Computed values

## gaseous ZrFCl, name: chlorofluorozirconium
ωB97M-V//ωB97X-D3(BJ) results
remark: the singlet is spin-contaminated, so the true gap is probably about twice this
electronic energy of the singlet relative to the triplet: 0.11 eV

## gaseous Ir(PH3)⁺, triplet, cation of: (phosphine)iridium
PBE0-D3(BJ)//ωB97X-D3(BJ) results
remark: the singlet is spin-contaminated, so the true gap is probably about twice this
electronic energy of the singlet relative to the triplet: 0.25 eV

## gaseous Ru(MeCp)⁻, triplet, anion of: (methylcyclopentadienyl)ruthenium
PBE0-D3(BJ)//ωB97X-D3(BJ) results
remark: the singlet is spin-contaminated, so the true gap is probably about twice this; a ground state's spin is unsure
electronic energy of the singlet relative to the triplet: 0.22 eV

## gaseous In(AsH3)⁻, triplet, anion of: (arsine)indium
r2SCAN-D4//ωB97X-D3(BJ) results
remark: the singlet is spin-contaminated, so the true gap is probably about twice this
electronic energy of the singlet relative to the triplet: 0.12 eV

## gaseous CrOBr⁺, triplet, cation of: bromooxochromium
r2SCAN-D4//ωB97X-D3(BJ) results
remark: the singlet is spin-contaminated, so the true gap is probably about twice this; a ground state's spin is unsure
electronic energy of the singlet relative to the triplet: 0.27 eV

## gaseous MoCl(CO)2⁺, triplet, cation of: dicarbonylchloromolybdenum
PBE0-D3(BJ)//ωB97X-D3(BJ) results
remark: the singlet is spin-contaminated, so the true gap is probably about twice this; a ground state's spin is unsure
electronic energy of the singlet relative to the triplet: 0.27 eV

## gaseous VO(OiPr)2⁻, triplet, anion of: diisopropoxooxovanadium
B2GP-PLYP-D3(BJ)//ωB97X-D3(BJ) results
remark: the singlet is spin-contaminated, so the true gap may differ much
electronic energy of the singlet relative to the triplet: 0.26 eV

## gaseous Ge(OH)⁻, triplet, anion of: hydroxogermanium
B2GP-PLYP-D3(BJ)//ωB97X-D3(BJ) results
remark: the singlet is spin-contaminated, so the true gap is probably about twice this
electronic energy of the singlet relative to the triplet: 0.20 eV

## gaseous RuCp(CO)⁻, triplet, anion of: carbonyl(cyclopentadienyl)ruthenium
PBE0-D3(BJ)//ωB97X-D3(BJ) results
remark: the singlet is spin-contaminated, so the true gap is probably about twice this
electronic energy of the singlet relative to the triplet: 0.16 eV

## gaseous Al(NH3)⁻, triplet, in loosely held pieces, anion of: amminealuminium
B2GP-PLYP-D3(BJ)//ωB97X-D3(BJ) results
remark: the singlet is spin-contaminated, so the true gap is probably about twice this
electronic energy of the singlet relative to the triplet: 0.13 eV

## gaseous Sn(OEt)⁻, triplet, anion of: ethoxotin
ωB97M-V//ωB97X-D3(BJ) results
remark: the singlet is spin-contaminated, so the true gap is probably about twice this
electronic energy of the singlet relative to the triplet: 0.17 eV

## gaseous IrH2Cl2⁺, triplet, cation of: dichlorodihydridoiridium
r2SCAN-D4//ωB97X-D3(BJ) results
remark: the singlet is spin-contaminated, so the true gap is probably about twice this
electronic energy of the singlet relative to the triplet: 1.08 eV

## gaseous Rh(hfac), name: (hexafluoroacetylacetonato)rhodium
r2SCAN-D4//ωB97X-D3(BJ) results
remark: the singlet is spin-contaminated, so the true gap may differ much; a ground state's spin is unsure
electronic energy of the singlet relative to the triplet: 0.02 eV

## gaseous AuF2⁺, triplet, cation of: gold difluoride
PBE0-D3(BJ)//ωB97X-D3(BJ) results
remark: the singlet is spin-contaminated, so the true gap is probably about twice this
electronic energy of the singlet relative to the triplet: 0.11 eV

## gaseous MoO(NH2)⁻, triplet, anion of: amidooxomolybdenum
r2SCAN-D4//ωB97X-D3(BJ) results
remark: the singlet is spin-contaminated, so the true gap is probably about twice this
electronic energy of the singlet relative to the triplet: 0.12 eV

## gaseous IrF2Cl2⁻, triplet, anion of: dichlorodifluoroiridium
ωB97M-V//ωB97X-D3(BJ) results
remark: the singlet is spin-contaminated, so the true gap is probably about twice this
electronic energy of the singlet relative to the triplet: 0.36 eV